Calculated properties

## ordered Hf₀.₅Zr₀.₅O₂ (space group Pc, No. 7), platinum atom occupying a hafnium lattice site (Pt_Hf), polar orthorhombic phase, Hf and Zr in alternate (001) planes, charge -3, spin 1/2, about C1 symmetry, nucleus: Zr with 7 O at 2.02 to 2.33 Å and 1 Pt at 2.77 Å, 2.77 Å from the atom with the most spin
HSE06 results
remark: hardly checked against measurements for such a metal; this charge is never the stable one; the isotropic part is numerically unsure by about 3 MHz; the isotropic part lacks core polarization
smallest-magnitude principal value of the ⁹¹Zr hyperfine tensor: 0.70 MHz
⁹¹Zr hyperfine interaction tensor eigenvalue of second-largest magnitude: 3.50 MHz
zirconium-91 principal hyperfine coupling (largest in magnitude): 4.23 MHz

## monoclinic zirconium(IV) oxide, hafnium-nitrogen pair (Hf_Zr–N_O), charge +2, spin 1/2, on the O site with 3 Zr at a mean 2.09 Å, about C1 symmetry, nucleus: Zr with 7 O at 2.03 to 2.29 Å, 3.12 Å from the atom with the most spin
HSE06 results
remark: the isotropic part is numerically unsure by about 3 MHz; the isotropic part lacks core polarization
smallest-magnitude principal value of the ⁹¹Zr hyperfine tensor: -14.6 MHz
⁹¹Zr hyperfine interaction tensor eigenvalue of second-largest magnitude: -15.0 MHz
zirconium-91 principal hyperfine coupling (largest in magnitude): -23.6 MHz